Compound; Space group; Case; Method; Remark; Result
MnNbF6; P-1; (110) surface, ending in F over 2 F, from the bulk band edges; HSE; -; electron affinity 3.88 eV
monoclinic HfO2; -; yttrium on the hafnium site complexed with sulfur on the oxygen site; HSE; "the host may rearrange around S_O–Y_Hf(+5); S_O–Y_Hf(+5) may not be converged; the host may rearrange around S_O(+6); S_O(+6) may not be converged; a level of S_O–Y_Hf may be missing"; binding energy (positive if they attract) (S_O(+6) + Y_Hf(-1) → S_O–Y_Hf(+5)) 1.76 eV